First-principles data

orthorhombic Cs2Te3 (Cmc2_1) was studied in r2SCAN, where its maximum first-shell bond length around cesium equals 4.154 Å.
orthorhombic Fe4RbCsAs4 (Cmmm) (-3.6% equibiaxial strain in (100)) was studied in PBE, where its maximum first-shell bond length around cesium equals 3.727 Å and its out-of-plane strain ε⊥ for the (100) orientation equals 2.071 %.
monoclinic BaCs (C2/m) (-0.5% strain applied along the [010] axis) was studied in PBEsol, where its maximum first-shell bond length around cesium equals 5.143 Å and its mean transverse strain ε_trans equals 0.137 %.
Within PBE, orthorhombic Au2Cs2Br5Cl (Fmm2) is found to have a maximum first-shell bond length around cesium of 4.090 Å.
CsSb2Se4 (P-1) was studied in PBEsol, where its maximum first-shell bond length around cesium equals 4.169 Å.
Within PBE, monoclinic SnPbCs4Se6 (Cm) (+3% equibiaxial strain in (001)) is found to have a maximum first-shell bond length around cesium of 4.594 Å and an out-of-plane strain ε⊥ for the (001) orientation of -1.877 %.
Within PBE, orthorhombic CsSrBr3 (cesium strontium bromide) (Pnma) (+1% equibiaxial strain in (001)) is found to have a maximum first-shell bond length around cesium of 4.141 Å and an out-of-plane strain ε⊥ for the (001) orientation of -1.160 %.
Within PBE, orthorhombic Cs2TeSe2 (Cmc2_1) is found to have a maximum first-shell bond length around cesium of 4.235 Å.
CsSnBr2I (Amm2) (+2% uniaxial strain along [001]) was studied in PBEsol, where its maximum first-shell bond length around cesium equals 4.238 Å and its mean transverse strain ε_trans equals -0.655 %.
orthorhombic CsCNS (Pnma) (-0.5% equibiaxial strain in (001)) was studied in PBEsol, where its maximum first-shell bond length around cesium equals 3.338 Å and its out-of-plane strain ε⊥ for the (001) orientation equals 0.384 %.
Within LDA, orthorhombic ZnPbCs2Br6 (Pmm2) (2 GPa) is found to have a maximum first-shell bond length around cesium of 3.897 Å and a dilatation ΔV/V of -6.539 %.
Within PBEsol, Cs2Sn2Br3I3 (Cmmm) (-1% uniaxial strain along [100]) is found to have a maximum first-shell bond length around cesium of 4.900 Å and a mean transverse strain ε_trans of 0.120 %.
Within LDA, orthorhombic ZnCs2S2 (Ibam) (+3% equibiaxial strain in (001)) is found to have a maximum first-shell bond length around cesium of 3.949 Å and an out-of-plane strain ε⊥ for the (001) orientation of -1.227 %.
Within PBE, orthorhombic SnCs2Br2I4 (Imm2) (-0.8% strain applied along the [001] axis) is found to have a maximum first-shell bond length around cesium of 4.241 Å and a mean transverse strain ε_trans of 0.224 %.
orthorhombic InCsOS (Pmm2) (3 GPa) was studied in PBE, where its maximum first-shell bond length around cesium equals 2.793 Å and its dilatation ΔV/V equals -6.644 %.
monoclinic LuCsS2O8 (C2/m) (+1.5% equibiaxial strain in (100)) was studied in PBE, where its maximum first-shell bond length around cesium equals 3.700 Å and its out-of-plane strain ε⊥ for the (100) orientation equals -0.793 %.